Within PET-OMAD-S+D3(BJ) (machine-learned potential), Mg2AsCl in R3m (+1.5% uniaxial strain along [0001]) (remark: doubtful: it relaxed to a cell whose proportions differ from the given one's by over 8%) is found to have a cell volume per atom of 24.5 Å³ per atom.
polar orthorhombic zirconia (-3% biaxial strain in the (001) plane) was studied in HSE06@PBE, where its computed band gap E_g equals 5.82 eV. Experimentally, ZrO2 (phase not stated) has a band gap of 5.8 eV (gate oxide).